| Crystal | Case | Theory | Remark | Result |
|---|---|---|---|---|
| amorphous SiO2 with 4.1 OH per nm² | reaction [C4H10O2Si]H* + Ru(EtCp)2 → [C4H10O2Si]Ru(EtCp)* + EtCpH (Ru(EtCp)2 = bis(ethylcyclopentadienyl)ruthenium) at a full inhibitor layer of butyltrihydroxysilane (bound by Si(nBu)(OH)3 + H* → SiC4H11O2* + H2O; 2.8 per nm²), less one molecule per cell,, 1.45 nm² cell, gas at 10 Pa | transition-state theory on ωB97M-V//r²SCAN+rVV10 | not checked against measurements; an unconfirmed saddle; one patch of a glass that a learned potential made; the separated products may be too high; the slab has a lower form; with estimated vibrations | log10 of the net rate per site in s⁻¹ at 150 °C, ignoring competing reactions -19.0; log10 of the net rate per site in s⁻¹ at 250 °C, ignoring competing reactions -16.0 |
| pristine Cu(111) | reaction [C4H7O2]* + Ru(EtCp)2 → EtCp* + [C4H7O2]Ru(EtCp)* (Ru(EtCp)2 = bis(ethylcyclopentadienyl)ruthenium) at a full inhibitor layer of butanoic acid (bound by nPrCOOH → C4H7O2* + ½ H2; 6.1 per nm²), less one molecule per cell,, A = 1.48 nm², P = 10 Pa | transition-state theory on r²SCAN+rVV10 | not checked against measurements; a surface atom is drawn up, over an unknown barrier; from a constrained structure, not a true saddle; the final products' energy is unknown; with estimated vibrations | log10 of the net rate per site in s⁻¹ at 150 °C, ignoring competing reactions -64.0; log10 of the net rate per site in s⁻¹ at 250 °C, ignoring competing reactions -51.9; log10 of the net rate per site in s⁻¹ at 350 °C, ignoring competing reactions -43.6 |
| bare TiN(100) | reaction [C5H7O2]* + Ru(cymene)(chd) → [C5H7O2]Ru(cymene)* + chd (Ru(cymene)(chd) = (1,3-cyclohexadiene)(p-cymene)ruthenium) at a full inhibitor layer of acetylacetone (enol) (bound by Hacac → C5H7O2* + ½ H2; 3.4 per nm²), less one molecule per cell,, 1.78 nm² cell, gas at 10 Pa | transition-state theory on r²SCAN+rVV10 | not checked against measurements; a higher saddle may lie on the way; a spectator ligand has slipped on or left its metal; from a constrained structure, not a true saddle; its electronic state is in doubt; with estimated vibrations | log10 of the net rate per site in s⁻¹ at 150 °C, ignoring competing reactions -29.0; log10 of the net rate per site in s⁻¹ at 250 °C, ignoring competing reactions -23.9; log10 of the net rate per site in s⁻¹ at 350 °C, ignoring competing reactions -20.5 |
| amorphous HfO$_2$ film surface with an areal OH density of 6.7/nm² | reaction O-H* + Hf(NMe2)4 → O-Hf(NMe2)3* + HNMe2 (Hf(NMe2)4 = tetrakis(dimethylamido)hafnium) at a full inhibitor layer of (dimethylamino)dimethyl(3,3,3-trifluoropropyl)silane (bound by SiMe2(C2H4CF3)(NMe2) + H* → SiC5H10F3* + C2H7N; 1.7 per nm²), A = 1.19 nm², P = 10 Pa | transition-state theory on r²SCAN+rVV10 | not checked against measurements; a surface atom is drawn up, over an unknown barrier; from a constrained structure, not a true saddle; one patch of a glass that a learned potential made; the top may be a constrained point on the way into the layer; with estimated vibrations | log10 of the net rate per site in s⁻¹ at 150 °C, ignoring competing reactions -9.9; log10 of the net rate per site in s⁻¹ at 250 °C, ignoring competing reactions -9.2; log10 of the net rate per site in s⁻¹ at 350 °C, ignoring competing reactions -8.6 |
| pristine Ru(0001) | reaction HfCp(NMe2)3 → C11H22HfN3* + H* (by C-H scission; HfCp(NMe2)3 = (cyclopentadienyl)tris(dimethylamido)hafnium) at a full inhibitor layer of (dimethylamino)dimethyl(octyl)silane (bound by SiMe2(nOct)(NMe2) → SiC12H28N* + ½ H2; 1.9 per nm²), less one molecule per cell,, A = 1.57 nm², P = 10 Pa | transition-state theory on rev-vdW-DF2//r²SCAN+rVV10 | not checked against measurements; assumes that the H is carried off; the reference layer relaxed to a lower form; with estimated vibrations | log10 of the net rate per site in s⁻¹ at 150 °C, ignoring competing reactions -3.9; log10 of the net rate per site in s⁻¹ at 250 °C, ignoring competing reactions -4.5; log10 of the net rate per site in s⁻¹ at 350 °C, ignoring competing reactions -4.8 |
| pristine Rh(111) | reaction [C4H9S]* + HfCl4 → Cl* + [C4H9S]HfCl3 at a full inhibitor layer of butanethiol (bound by BuSH → C4H9S* + ½ H2; 7.0 per nm²), less one molecule per cell,, A = 0.99 nm², P = 10 Pa | transition-state theory on r²SCAN+rVV10 | not checked against measurements; a higher saddle may lie on the way; from a constrained structure, not a true saddle; r2SCAN+rVV10's magnetism here may be an artefact; the reference layer relaxed to a lower form; the separated products may be too high; with estimated vibrations | log10 of the net rate per site in s⁻¹ at 150 °C, ignoring competing reactions -28.1; log10 of the net rate per site in s⁻¹ at 250 °C, ignoring competing reactions -22.8; log10 of the net rate per site in s⁻¹ at 350 °C, ignoring competing reactions -19.2 |
| bare W(110) | reaction Mo(MeCp)(CO)2(NO) → O* + C8H7MoNO2* (Mo(MeCp)(CO)2(NO) = dicarbonyl(methylcyclopentadienyl)(nitrosyl)molybdenum) at a full inhibitor layer of butanethiol (bound by BuSH → C4H9S* + ½ H2; 6.1 per nm²), less one molecule per cell,, 1.48 nm² cell, gas at 10 Pa | transition-state theory on optB88-vdW//r²SCAN+rVV10 | not checked against measurements; a spectator ligand has slipped on or left its metal; from a constrained structure, not a true saddle; the inhibitors move aside, over an unknown barrier; the reference layer relaxed to a lower form; the top may be a constrained point on the way into the layer; with estimated vibrations | log10 of the net rate per site in s⁻¹ at 150 °C, ignoring competing reactions -17.6; log10 of the net rate per site in s⁻¹ at 250 °C, ignoring competing reactions -14.6; log10 of the net rate per site in s⁻¹ at 350 °C, ignoring competing reactions -12.6 |
| native oxide of Co metal (wurtzite CoO(0001) model, 5.7 bridging OH groups per nm²) | reaction O-H* + RuCpEt(CO)2 → O-Ru(C5H5)(CO)2* + C2H6 (RuCpEt(CO)2 = dicarbonyl(cyclopentadienyl)(ethyl)ruthenium), A = 1.40 nm², P = 10 Pa | transition-state theory on rev-vdW-DF2//r²SCAN+rVV10 | this method missed its lab check on sticking probabilities; this method nearly closes the oxide's gap; with estimated vibrations | log10 of the net rate per site in s⁻¹ at 150 °C, ignoring competing reactions -15.0; log10 of the net rate per site in s⁻¹ at 250 °C, ignoring competing reactions -12.5; log10 of the net rate per site in s⁻¹ at 350 °C, ignoring competing reactions -10.8; log10 of the net rate per site in s⁻¹ at 450 °C, ignoring competing reactions -9.6 |
| bare noncrystalline Al$_2$O$_3$ | reaction Ru(dmbd)(CO)3 → RuC9H10O3* (in which its C bonds to the surface's O; Ru(dmbd)(CO)3 = tricarbonyl(2,3-dimethylbutadiene)ruthenium), A = 1.11 nm², P = 10 Pa | transition-state theory on ωB97M-V//r²SCAN+rVV10 | r2SCAN+rVV10 missed its lab check on sticking probabilities; one patch of a glass that a learned potential made; the product can fall back, so it assumes a further step that takes 1 s | log10 of the net rate per site in s⁻¹ at 150 °C, ignoring competing reactions -0.9; log10 of the net rate per site in s⁻¹ at 250 °C, ignoring competing reactions -3.8; log10 of the net rate per site in s⁻¹ at 350 °C, ignoring competing reactions -5.7; log10 of the net rate per site in s⁻¹ at 450 °C, ignoring competing reactions -7.1 |
| hydroxylated monoclinic ZrO2(-111), with 4.5 bridging OH per nm², carrying the product of Ru(chd)(CO)3 → Ru(chd)(CO)2* + CO | reaction Ru(chd)(CO)2* + H2 → Ru(chd)(CO)(H2)* + CO, A = 1.33 nm², P = 10 Pa | transition-state theory on rev-vdW-DF2//r²SCAN+rVV10 | not checked against measurements | log10 of the net rate per site in s⁻¹ at 150 °C, ignoring competing reactions -12.3; log10 of the net rate per site in s⁻¹ at 250 °C, ignoring competing reactions -9.1; log10 of the net rate per site in s⁻¹ at 350 °C, ignoring competing reactions -7.0; log10 of the net rate per site in s⁻¹ at 450 °C, ignoring competing reactions -5.4 |
| amorphous WO$_3$ slab with a surface OH density of 4.1 per nm², modeling the native oxide on tungsten | reaction O-H* + HfCl4 → O-HfCl3* + HCl at a full inhibitor layer of 3-hexyne (bound by hexyne + H* → C6H11*; 2.7 per nm²), less one molecule per cell,, A = 1.46 nm², P = 10 Pa | transition-state theory on optB88-vdW//r²SCAN+rVV10 | not checked against measurements; one patch of a glass that a learned potential made; with estimated vibrations | log10 of the net rate per site in s⁻¹ at 150 °C, ignoring competing reactions 4.1; log10 of the net rate per site in s⁻¹ at 250 °C, ignoring competing reactions 3.9; log10 of the net rate per site in s⁻¹ at 350 °C, ignoring competing reactions 3.5 |
| pristine Co(0001) | reaction [C4H9S]* + CoCp2 → C5H5* + [C4H9S]Co(C5H5) (CoCp2 = bis(cyclopentadienyl)cobalt) at a full inhibitor layer of butanethiol (bound by BuSH → C4H9S* + ½ H2; 6.1 per nm²), less one molecule per cell,, A = 1.47 nm², P = 10 Pa | transition-state theory on r²SCAN+rVV10 | not checked against measurements; a structure isn't fully relaxed; an inhibitor lifts off the surface, over an unknown barrier; from a constrained structure, not a true saddle; its electronic state is in doubt; the final products' energy is unknown; with estimated vibrations | log10 of the net rate per site in s⁻¹ at 150 °C, ignoring competing reactions -27.5; log10 of the net rate per site in s⁻¹ at 250 °C, ignoring competing reactions -22.5; log10 of the net rate per site in s⁻¹ at 350 °C, ignoring competing reactions -19.1 |